the aqueous equilibrium [Sc(H2O)7]³⁺ ⇌ [Sc(OH)(H2O)5]²⁺ + H2O + H⁺ was studied in DLPNO-CCSD(T)/CBS//B3LYP-D4 plus ωB97M-V/SMD solvation with no outer waters and a literature proton hydration energy (remark: the same calculation in ωB97M-V/SMD missed its lab check; the method's mean absolute error on like measurements is 4.4 log units), where its pKa at 25 °C equals -1.2.
the gas-phase ion-pair formation e⁻ + Cu(acac)(N2) → Cu(acac)⁻ + N2⁺ + e⁻ (acac: acetylacetonato) was studied in r2SCAN-D4//ωB97X-D3(BJ) (remark: not checked against measurements), where its thermochemical threshold energy at 0 K equals 16.20 eV.
regular Al-O bonding site near the all-amorphous interface of Al2O3 on InGaZn4O7 (1.3 Å into the amorphous Al2O3 from interface 2, total charge 0, reaction: among the atoms of Al-O + HF, a step that breaks Ga-O, In-O, Zn-F, Zn-O, O-Al, O-H, Al-O and Al-O and forms In-O, Zn-O, O-Al, O-H, O-Al, Al-O, Al-F and Al-F) was studied in DFT-HSE06 (remark: one path at one site in one model; a more direct path may be much lower; more than one step, with one saddle converged; not checked against measurements), where its forward barrier equals 1.68 eV and its reverse barrier equals 1.28 eV.
Within optB88-vdW//rev-vdW-DF2, the reaction Cu(acac)2* → Cu(acac)* + acac* on Al-terminated θ-CuAl2(001) precovered with 2.7 C2H5 per nm² (1.83 nm² cell, acac: acetylacetonate) (remark: the same calculation in rev-vdW-DF2 missed its lab check on clean surfaces' barriers; the saddle has no imaginary mode on a rigid slab; the surface itself rearranges; the clean surface's value is doubtful; it binds differently on the clean surface) is found to have an energy of the transition state less that on the clean surface, both relative to the gas of -0.07 eV.
As at the Be position in wurtzite BeO [No. 186] was studied in DFT-HSE06 (remark: the host's gap may be too narrow), where its transition level above valence band (-1/-3) equals 7.15 eV and its transition level below conduction band (-1/-3) equals 2.42 eV.
the Σ3 (7 7 -11)/(-5 -5 13)[1-10] asymmetric tilt grain boundary in fcc Rh was studied in r2SCAN + Landauer transport (remark: this method missed its lab check), where its specific resistance equals 0.420 fΩ m², its mean electron reflection probability (incident from the (7 7 -11) grain) equals 48.3 %, its mean electron reflection probability (incident from the (-5 -5 13) grain) equals 50.2 % and its Landauer conductance per area equals 1.170 ×10¹⁵ S/m².
O_N at the ESF on the (0001) plane in GaN [No. 186] (net charge +1 e) was studied in DFT-r2SCAN (remark: not checked against measurements), where its segregation energy (on the site nearest the fault plane, negative if bound, from the side of the polar fault on which the guest's energy is lower) equals 0.181 eV and its segregation energy (on the lowest site near the fault, negative if bound, from the side of the polar fault on which the guest's energy is lower) equals 0.005 eV.
gaseous Fe(CO)(NO)⁺ (cation of: carbonyl(nitrosyl)iron) was studied in ωB97M-V//ωB97X-D3(BJ) (remark: a ground state's spin is unsure; spin-contaminated), where its ground-state spin multiplicity equals 3.
Within ωB97X-D3(BJ), gaseous Si(O)H⁻ (singlet, anion of: hydridooxosilicon) is found to have a harmonic wavenumber (mode 1 of 3 in ascending order) of 815 cm-1, a harmonic wavenumber (mode 2 of 3 in ascending order) of 1094 cm-1 and a harmonic wavenumber (mode 3 of 3 in ascending order) of 1548 cm-1.
Within rev-vdW-DF2, a layer of I adatoms on the Si-terminated (10-11) surface of hexagonal MoSi2 (cell cross-section 1.07 nm^2) (remark: the surface itself rearranges) is found to have a work function (3.7 per nm²) of 4.72 eV, a mean Bader charge per adsorbate (3.7 per nm²) of -0.37 e, a work function (4.7 per nm²) of 4.83 eV, a mean Bader charge per adsorbate (4.7 per nm²) of -0.36 e, a work function (6.6 per nm²) of 5.07 eV and a mean Bader charge per adsorbate (6.6 per nm²) of -0.35 e.
The reaction O-H* + MoF6 → O-MoF5* + HF at a full inhibitor layer of butylphosphonic acid (bound by BuPO3H2 + OH* → PC4H10O3* + H2O; 5.4 per nm²) on amorphous Al2O3 with 7.2 OH/nm² (simulation cell cross-section 1.11 nm²) was studied in optB88-vdW//r2SCAN+rVV10 (remark: not checked against measurements; from a constrained structure, not a true saddle; one patch of a glass that a learned potential made; the reference layer relaxed to a lower form; the slab has a lower form), where its transition-state energy (relative to the separated reactants) equals 4.88 eV, its activation barrier (from the adsorbed state) equals 5.37 eV and its shift of the transition-state energy by the inhibitor (inhibited less uninhibited surface, each at its best site) equals 5.81 eV.
Within transition-state theory with Eckart tunneling on ωB97M-V//ωB97X-D3(BJ), the insertion reaction SiCl(CH3)3 + SiCl2 → CH3Si(CH3)2SiCl3 in the gas phase (remark: this method missed its lab check on rates; may be far slower at low pressure) is found to have a log10 of the rate constant in cm³ molecule⁻¹ s⁻¹ (100 °C, high-pressure limit) of -23.1, a log10 of the rate constant in cm³ molecule⁻¹ s⁻¹ (200 °C, high-pressure limit) of -21.4, a log10 of the rate constant in cm³ molecule⁻¹ s⁻¹ (300 °C, high-pressure limit) of -20.3 and a log10 of the rate constant in cm³ molecule⁻¹ s⁻¹ (400 °C, high-pressure limit) of -19.5.
Within DFT-r2SCAN, a Ga atom (neighbours O at 1.84, 1.88, 1.95, 1.97 and 2.09 Å; nearest metal Zn at 2.96 Å) in non-crystalline In–Ga–Zn oxide with [In]:[Ga]:[Zn] = 2:1:2 (defect-free, melt-quenched sample 4) (remark: not checked against measurements; a learned potential made the glass) is found to have an initial-state Ga 1s binding-energy shift (relative to its element's mean in the defect-free film) of -0.08 eV.
Within rev-vdW-DF2//r2SCAN+rVV10, the reaction Hf(NO3)4 → HfN4O11* + O* (in which further bonds part too) on bare Ru(0001) (1.01 nm² cell) (remark: not checked against measurements; other bonds change too) is found to have a reaction energy (from the separated reactants to the adsorbed products) of -6.37 eV.
fluorite-type PtSn2 [Fm-3m] (r2SCAN structure) was studied in DFT-HSE06, where its mean Fermi velocity equals 11.4 ×10⁵ m/s.
Within r2SCAN on r2SCAN+rVV10 geometries, an N atom (bonded to 3 C, and to Ti of the surface) of intact adsorbed NEt3 on pristine TiN (100) facet (surface coverage 0.86 nm⁻²) is found to have a Bader charge of N (ground state) of -1.10 e.
the gas-phase reaction Co(MeCp)(C2H4)2 + H2 → CoH(C2H4)2 + MeCpH was studied in ωB97M-V//PBE0-D3(BJ) (remark: not checked against measurements; spin-contaminated; the products need a change of spin; a lower saddle may have been missed; oxidative addition wasn't searched), where its activation enthalpy at 298 K (one step, from separated reactants) equals 219.2 kJ/mol, its Gibbs energy of activation at 298 K and 1 bar (one step, from separated reactants) equals 246 kJ/mol, its Gibbs energy of activation at 500 K and 1 bar (one step, from separated reactants) equals 266 kJ/mol and its Gibbs energy of activation at 700 K and 1 bar (one step, from separated reactants) equals 287 kJ/mol.
An O atom (bonded to 3 In and 1 Zn at 2.06 to 2.23 Å) in non-crystalline In–Ga–Zn oxide with [In]:[Ga]:[Zn] = 5:1:3 (defect-free, melt-quenched sample 4) was studied in DFT-r2SCAN (remark: such values missed their lab check; a learned potential made the glass; the sign means little, as η is near 1), where its quadrupole coupling C_Q of ¹⁷O equals 1.06 MHz and its field-gradient asymmetry η equals 1.
Within DD-PBE0 on HSE06 geometries, an interstitial B atom in zinc-blende Si0.5Ge0.5 (an ordered alloy, charge 0, spin 1/2, about Cs symmetry, nucleus: Ge with 1 B at 1.98 Å and 2 Si at 2.32 Å, with the most spin) (remark: this charge is never the stable one; the isotropic part lacks core polarization) is found to have an isotropic ⁷³Ge hyperfine coupling a of -55.0 MHz and an axial ⁷³Ge hyperfine coupling b (A∥ = a + 2b) of -19.6 MHz.
the transition state of the gas-phase oxidative addition Rh(C2H4)(acac) + SiH2Cl2 → Rh(SiH2Cl)(C2H4)(acac)Cl (singlet path; acac: acetylacetonate) was studied in ωB97X-D3(BJ), where its Si-Cl distance (breaking bond) equals 2.14 Å, its Si-Cl Mayer bond order (breaking bond) equals 0.88, its Rh-Si distance (forming bond) equals 2.56 Å, its Rh-Si Mayer bond order (forming bond) equals 0.47, its Rh-Cl distance (forming bond) equals 2.37 Å and its Rh-Cl Mayer bond order (forming bond) equals 0.52.
the gas-phase dissociative electron attachment e⁻ + SiF(NMe2)2 → SiF(NMe2) + NMe2⁻ was studied in PBE0-D3(BJ)//ωB97X-D3(BJ) (remark: not checked against measurements), where its thermochemical threshold energy at 0 K equals 1.53 eV.
Within transition-state theory with Eckart tunneling on PW6B95-D3(BJ)//ωB97X-D3(BJ), the gas-phase insertion Si(CH3)3(N(CH3)2) + SiH2 → CH3N(CH3)Si(CH3)2SiH2CH3 (remark: the same calculation in ωB97M-V missed its lab check on rates; may be far slower at low pressure) is found to have a log10 of the rate constant in cm³ molecule⁻¹ s⁻¹ (100 °C, high-pressure limit) of -17.2, a log10 of the rate constant in cm³ molecule⁻¹ s⁻¹ (200 °C, high-pressure limit) of -16.7, a log10 of the rate constant in cm³ molecule⁻¹ s⁻¹ (300 °C, high-pressure limit) of -16.4 and a log10 of the rate constant in cm³ molecule⁻¹ s⁻¹ (400 °C, high-pressure limit) of -16.2.
Within rev-vdW-DF2//r2SCAN+rVV10, the reaction O-H* + AlEt3 → O-AlEt2* + C2H6 (first ligand exchange) on amorphous Ta2O5 with 4.7 OH per nm² (1.27 nm² cell) (remark: r2SCAN+rVV10 missed its lab check on barriers; one patch of a glass that a learned potential made) is found to have an activation barrier (from the adsorbed state) of 0.20 eV, a transition-state energy (relative to the separated reactants) of -1.46 eV and a reverse barrier (from the adsorbed products) of 1.09 eV.
Within B2GP-PLYP-D3(BJ)//ωB97X-D3(BJ), the gas-phase ion-pair formation e⁻ + SnCl4(NMe3) → SnCl3(NMe3)⁺ + Cl⁻ + e⁻ (remark: not checked against measurements) is found to have a thermochemical threshold energy at 0 K of 6.28 eV.